At the r2SCAN ΔSCF level, an In atom (with a share of the trapped electrons; neighbours O at 2.10, 2.17, 2.24 and 2.29 Å; nearest metal In at 2.92 Å; 1.67 Å from the defect) at an O vacancy holding one H (charge -1; as H on metal; the missing O was bonded to 3 In and 1 Ga; nearest metals In at 1.6 Å, In at 1.7 Å, In at 2.5 Å, In at 3.3 Å and In at 3.4 Å) in amorphous In-Ga-Zn oxide (In:Ga:Zn = 4:1:1) (remark: not checked against measurements; a learned potential made the glass; it may ionize in a larger cell; metals trap two of the electrons, and in HSE06 such forms are almost never as stable as charge +1; without the cell's charged background, about 0.2 eV higher per unit of positive charge) shows an In 3d core-level binding energy shift relative to the In average in the defect-free film of -0.59 eV.
At the LAK ΔSCF on r2SCAN geometries level, an In atom (with a share of the trapped electrons; neighbours O at 2.14, 2.21, 2.22 and 2.56 Å; nearest metal Ga at 2.65 Å; 1.84 Å from the defect) at an O vacancy (charge 0; the missing O was bonded to 2 In and 1 Ga; nearest metals Ga at 1.8 Å, In at 1.8 Å, In at 2.7 Å, Ga at 2.9 Å and Zn at 3.3 Å) in amorphous InGaZnO4 of low density (5.53 g/cm³) (remark: not checked against measurements; a learned potential made the glass) shows an In 3d core-level binding energy shift relative to the In average in the defect-free film of -0.50 eV.